Simulation summary

MgBeSi2AsP3 in No. 1 by optB86b-vdW (remark: doubtful: it includes the strain energy of another functional's geometry) => mixing enthalpy with respect to I-4 MgBeSi2As4 and I-4 MgBeSi2P4 3.354 meV/atom